DFT results

compound & space group & method & result \\
\hline
TiRuRhIr & Pmmm & DFT-r2SCAN & absolute value of the nuclear quadrupole coupling constant of ruthenium 5.97 MHz; highest ν_NQR(Ru) 1.72 MHz; Ir-site V_zz -6.42 ×10²¹ V/m²; Ir quadrupolar asymmetry parameter η_Q 0.86 \\
ZnAuBa & P-6m2 & DFT-r2SCAN & absolute value of the nuclear quadrupole coupling constant of gold 361 MHz; highest ν_NQR(Au) 181 MHz \\
Pt3IrLa2As4 & P-4m2 & DFT-r2SCAN & absolute value of the nuclear quadrupole coupling constant of iridium 381 MHz; highest ν_NQR(Ir) 191 MHz \\
Pd3IrLa2As4 & P-4m2 & DFT-r2SCAN & absolute value of the nuclear quadrupole coupling constant of iridium 269 MHz; highest ν_NQR(Ir) 135 MHz \\